According to r2SCAN meta-GGA, the F_O defect in melt-quenched amorphous InGaZnO<sub>4</sub> (quench rate: 270 K/ps) (E<sub>F</sub> − E<sub>CBM</sub> = 0, vs. ½F<sub>2</sub> and ½O<sub>2</sub>) (remark: a learned potential made the glass; not checked against measurements; some of its traps are shallow in r2SCAN, and may ionise in a larger cell) has a formation energy standard deviation among defect sites, charge -1 of 0.42 eV. According to HSE06 on r2SCAN geometries, an O atom (neighbours Zn at 1.98 Å (which has 4 O), In at 2.12 Å (6 O), In at 2.14 Å (3 O); 3.44 Å from the defect) at an O vacancy holding one H (charge 0; as H on metal; the missing O was bonded to 2 In and 1 Ga; nearest metals Ga at 1.6 Å, In at 1.8 Å, In at 3.2 Å, Ga at 3.2 Å and Zn at 3.5 Å) in a-In–Ga–Zn–O with cation ratio In:Ga:Zn = 2:1:2 (remark: a learned potential made the glass; this form is never the stable one in HSE06) has a s-channel spin population in the atom's projector augmented-wave sphere of 0.005 electrons and a p-orbital spin population in the atom's PAW sphere of 0.079 electrons. At the transition-state theory on optB88-vdW//r2SCAN+rVV10 level, SiH2I2 adsorbed on pristine Cu(111) (0.88 nm² periodic slab, gas held at 10 Pa) (remark: not checked against measurements; the adsorbed molecule has a nearly broken bond) shows a base-10 logarithm of the equilibrium fractional coverage of the intact adsorbate at 250 °C, without reactions of 0.0. At the DFT (PBEsol) level, SrTiO<sub>3</sub> (perovskite, 4 f.u. cell, 1 Ba in place of Sr) ((111) film at -2% biaxial strain, space group Pm, pseudocubic axes a ≤ b ≤ c) (remark: not checked against measurements; for one orientation of the dopants) shows a length of lattice vector a of 3.880 Å, a cell parameter along the b axis of 3.883 Å, a length of lattice vector c of 3.883 Å, a V<sub>cell</sub>/Z of 58.45 Å3, an average bond angle at the anions bridging octahedra of 174.9 degrees and a greatest deviation of any interaxial angle from 90° of 1.3 degrees. According to rev-vdW-DF2, an ordered monolayer of the thiol C18H38S (R-SH → RS* + H*, R = octadecyl, H* on a surface anion) on bare GaN(10-10) (2.43 molecules per nm², 2 per cell) (remark: this kind of calculation missed its lab check; such changes were mostly too negative) has a vacuum level shift ΔE<sub>vac</sub> on coating, excluding band bending of -0.79 eV. According to B2GP-PLYP-D3(BJ)//ωB97X-D3(BJ), the gas-phase dissociation TaF5(NMe3) → TaF4(NMe3) + F (remark: not checked against measurements) has a ΔE<sub>diss</sub>(0 K) of 6.30 eV. At the scalar-relativistic LDA level, the Ne + Rh system (two neutral atoms in free space) (collision treated classically, repulsive wall only, lowest state found, as a function of relative translational energy) (remark: not checked against measurements) shows an elastic momentum-transfer cross section Q<sub>m</sub> at 100 eV of 3.11 Å², an elastic momentum-transfer cross section Q<sub>m</sub> at 300 eV of 1.82 Å², an elastic momentum-transfer cross section Q<sub>m</sub> at 1000 eV of 0.923 Å² and an elastic momentum-transfer cross section Q<sub>m</sub> at 3000 eV of 0.434 Å². According to rev-vdW-DF2, adsorbed CH<sub>3</sub>NCCH<sub>2</sub> on Si-terminated CoSi<sub>2</sub>(111) has a nearest surface Si distance from adsorbate C of 1.99 Å, a nearest surface Co distance from adsorbate C of 1.92 Å, a nearest surface Si distance from adsorbate N of 1.82 Å, a carbon–hydrogen bond length in the adsorbate of 1.10 Å, an internal C-C bond length of the adsorbate of 1.46 Å and a largest C-N bond length inside the adsorbate of 1.46 Å. According to rev-vdW-DF2//r2SCAN+rVV10, bis(ethylcyclopentadienyl)ruthenium adsorbed on a full inhibitor layer of pyridine (bound by pyridine → C5H4N* + ½ H2; 4.7 per nm²), less one molecule per cell, on pristine W(110) (1.48 nm² supercell) (remark: not checked against measurements) has a molecular adsorption energy (negative if bound) of -1.09 eV. According to ωB97M-V/SMD//B3LYP-D4, TS2 (Si–O hydrolysis assisted by H<sub>3</sub>PO<sub>4</sub>, SiO<sub>2</sub> model cluster Si(OH)<sub>3</sub>-OSi(OH)<sub>3</sub>, aqueous phase) (3 further explicit waters, etchant at 1 mol/L, associative path; at this point: H transfer) has a Si(central)–O(leaving) Wiberg index of 0.43, a central Si atomic charge (IAO) of 1.88 e and an IAO charge q(O) of the leaving atom of -0.90 e. At the r2SCAN on HSE06 geometries level, a vacancy of Si in β-Si3N4 in P63/m (charge -1, spin 1/2, about C1 symmetry, nucleus: Si with 4 N at 1.73 to 1.74 Å, 3.92 Å from the atom with the most spin) (remark: the isotropic part lacks core polarization) shows an isotropic hyperfine interaction with the ²⁹Si nucleus of 3.38 MHz and a ²⁹Si anisotropic hyperfine parameter b (with A∥ = a + 2b) of -0.52 MHz. At the LAK ΔSCF on r2SCAN geometries level, an O atom (neighbours Ga at 1.82 Å (which has 4 O), In at 2.08 Å (5 O), In at 2.18 Å (6 O)) in a-In–Ga–Zn–O with cation ratio In:Ga:Zn = 5:1:3 (undefected host, quenched structure no. 3) (remark: not checked against measurements; a learned potential made the glass) shows a XPS chemical shift ΔE<sub>b</sub> of the O 1s level relative to its mean in the defect-free film of 0.00 eV. According to r2SCAN+rVV10, the etch step (*O)3Si(OH) + HF(g) + HF(g) → (*O)2SiF(OH) + *OH + HF(g) (HF breaking the Si-O back bond, with a second HF as the proton's relay) on amorphous SiO<sub>2</sub> surface with an OH density of 4.1 nm⁻² (initial Si site coordination: 4 O at 1.59/1.61/1.64/1.65 Å, A<sub>cell</sub> = 1.45 nm²) (remark: one patch of a glass that a learned potential made; one site of one small amorphous model; the surface is metastable, as it has a lower form) has a zero-point-energy correction to the reactant co-adsorption energy before reaction of 0.16 eV and a ΔE<sub>ZPE</sub> for the reaction, from isolated reactants to isolated products of 0.10 eV. According to rev-vdW-DF2 on r2SCAN+rVV10 geometries, single Ni atom on freestanding 1H-phase MoS<sub>2</sub> monolayer with two S vacancies on opposite faces at nearest sites (remark: the same calculation in r2SCAN+rVV10 missed its lab check) has an E<sub>ads</sub> at the most favorable site, referenced to the isolated atom, positive for binding of 4.17 eV and an energy at the global minimum site vs. adatom on the pristine sheet of -0.75 eV. According to r2SCAN + dilute-defect thermodynamics with r2SCAN vibrations, W on Si's site in W5Si3 in I4/mcm (site of multiplicity 8 and symmetry m.2m) (remark: not checked against measurements) has a log₁₀ of the thermal-equilibrium defect concentration per lattice site at 400 °C at exact stoichiometry of -5.0, a log10 of the equilibrium defect concentration per lattice site at 400 °C with 0.2 at.% excess Si of -11.2 and a log10 of the equilibrium defect concentration per lattice site at 400 °C with 0.2 at.% excess W of -2.7. According to ωB97M-V/SMD//B3LYP-D4, the aqueous oxidation of the Si-Si bond of SiF-Si across the dimer of a nine-atom cage cut from Si(100) and capped with H (a cluster model of silicon) by H2O2 (with 3 extra water molecules treated explicitly, 1 mol L⁻¹ etchant, oxidation via a multistep mechanism) (remark: this method missed its lab check; in ωB97M-V/SMD it lies below a neighboring minimum, so is no barrier from that side) has a ΔG‡(TS1) vs. separated reactants (Si–O formation + H transfer, 25 °C) of 62.6 kJ/mol. At the ωB97M-V/C-PCM//B3LYP-D4 with no outer waters and a literature proton hydration energy level, the aqueous half-reaction [Cu(OH)4]⁻ + e⁻ ⇌ [Cu(OH)4]²⁻ (remark: the same calculation in ωB97M-V/SMD missed its lab check) shows a standard electrode potential relative to the standard hydrogen electrode (SHE) of 0.32 V. According to B2GP-PLYP-D3(BJ)//ωB97X-D3(BJ), the gas-phase dissociation Ti(OMe)4 → Ti(OMe)3 + OCH3 (remark: not checked against measurements) has a ΔE<sub>diss</sub>(0 K) of 4.12 eV. At the optB88-vdW//rev-vdW-DF2 level, the reaction AlH2(Me-amd)* → AlH(Me-amd)* + H* on Al-terminated RuAl(100) (Me-amd: N,N'-dimethylacetamidinate) (remark: this method puts whole depositions too far uphill) shows a reaction energy at infinite separation of the adsorbed species of 0.52 eV. At the PBEsol on HSE06 geometries level, an Al dopant on a Si site in sinoite (Si<sub>2</sub>N<sub>2</sub>O) (charge 0, spin 1/2, about C1 symmetry, nucleus: Si with 1 O at 1.61 Å and 3 N at 1.71 to 1.76 Å, 1.76 Å from the atom with the most spin, mean of 2 alike) (remark: the isotropic part lacks core polarization) shows an isotropic hyperfine interaction with the ²⁹Si nucleus of 16.9 MHz and a ²⁹Si anisotropic hyperfine parameter b (with A∥ = a + 2b) of 0.13 MHz. At the rev-vdW-DF2 level, Rh(211) with adsorbed cyclo-CH<sub>2</sub>CH<sub>2</sub>CH<sub>2</sub>CH<sub>2</sub>CH<sub>2</sub>CH<sub>2</sub>CH<sub>2</sub>CH<sub>2</sub> (remark: this method missed its lab check) shows an adsorption energy (negative values indicate binding) of -0.97 eV and a ΔE<sub>f</sub> [CH<sub>4</sub>(g)/H<sub>2</sub>(g) reference] of 4.50 eV. At the r2SCAN+rVV10 level, a polar o-phase (Pca21) ZrO<sub>2</sub> (001) film with 6 layers of metal ions and vacuum on both sides (c as the polar axis, negative surface decorated with H⁺ and positive surface with OH⁻, 3 of each per 1×2 cell of area 53 Å²) (remark: not checked against measurements; sensitive to the arrangement of H; the k-mesh can miss a band edge) shows an electron affinity from the bulk CBM at the positive polar surface of 2.86 eV and an EA (bulk band edge, negative polar face) of 2.34 eV. At the PW6B95-D3(BJ)//ωB97X-D3(BJ) level, the gas-phase conversion of SiH2Cl2 to SiHCl2NHN(CH3)2 via protonolysis by (CH3)2NNH2 with release of H2 shows a ΔH of reaction at 298 K of -66.9 kJ/mol. According to ωB97X-D3(BJ), gaseous WSF3⁻ (singlet, anion of: trifluorosulfidotungsten) has a Hirshfeld atomic charge of W of 0.28 e, a Hirshfeld atomic charge of S of -0.45 e, a lowest F Hirshfeld atomic charge of -0.33 e and a most positive fluorine Hirshfeld atomic charge of -0.25 e.